Calculated properties

Crystal  System  Method  Remark  van der Waals footprint of the molecules as a fraction of the surface area  Maximum opening diameter [Å]  Mean z_top of the molecules above the surface [Å]
bare Ru(0001) surface  inhibitor layer of 1,3-dimethylimidazol-2-ylidene (bound by IMe → C5H7N2* + ½ H2), 1.57 nm² periodic slab, molecular surface concentration 0.6 nm⁻²  r2SCAN+rVV10  -  0.19  9.2  5.3
bare Cu(111) surface  inhibitor layer of acetone (bound by acetone → C3H5O* + ½ H2), 1.48 nm² periodic slab, molecular surface concentration 0.7 nm⁻²  r2SCAN+rVV10  -  0.17  9.1  4.0
a-WO3 with 4.1 OH/nm² (W native oxide model)  inhibitor layer of butanethiol (bound by BuSH + OH* → C4H9S* + H2O), 1.46 nm² periodic slab, molecular surface concentration 0.7 nm⁻²  r2SCAN+rVV10  one patch of a glass that a learned potential made; this layer may not form  0.22  8.5  2.6
methylated a-SiO2 slab modeling SiOCH, bearing 2.8 Si-CH3 groups and 1.4 OH groups per nm²  full inhibitor layer of trimethoxy(propyl)silane (bound by Si(nPr)(OMe)3 + H* → SiC5H13O2* + CH4O), 1.45 nm² periodic slab, molecular surface concentration 0.7 nm⁻²  r2SCAN+rVV10  another form might fill its gaps; one patch of a glass that a learned potential made; the slab may have a lower form; this layer may not form  0.32  8.2  3.7
bare Pt(111) surface  inhibitor layer of acetic acid (bound by AcOH → C2H3O2* + ½ H2), 1.67 nm² periodic slab, molecular surface concentration 0.6 nm⁻²  r2SCAN+rVV10  -  0.10  11.5  4.6
bare W(110) surface  inhibitor layer of benzenethiol (bound by PhSH → C6H5* + S* + ½ H2), 1.48 nm² periodic slab, molecular surface concentration 0.7 nm⁻²  r2SCAN+rVV10  the first product reacted further; this form may be reached only by further steps  0.30  8.3  2.8
amorphous HfO2 with 6.7×10¹⁴ OH/cm²  inhibitor layer of HCOOH (bound by HCOOH + OH* → CHO2* + H2O), 1.19 nm² periodic slab, molecular surface concentration 0.8 nm⁻²  r2SCAN+rVV10  one patch of a glass that a learned potential made  0.12  10.2  2.9
bare Mo(110)  inhibitor layer of methanesulfonic acid (bound by MeSO3H → CH3SO3* + ½ H2), 1.54 nm² cell, 0.7 molecules per nm²  r2SCAN+rVV10  -  0.13  10.3  4.8
TiN(100) (clean surface)  inhibitor layer of 3-hexyne (bound by hexyne → C6H9* + ½ H2), 1.78 nm² periodic slab, molecular surface concentration 0.6 nm⁻²  r2SCAN+rVV10  its electronic state is in doubt  0.19  11.2  5.2
amorphous Al2O3 with 7.2×10¹⁴ OH/cm²  inhibitor layer of chlorotrimethylsilane (bound by SiMe3Cl + H* → SiC3H9* + HCl), 1.11 nm² periodic slab, molecular surface concentration 0.9 nm⁻²  r2SCAN+rVV10  one patch of a glass that a learned potential made; the slab has a lower form  0.26  8.4  3.7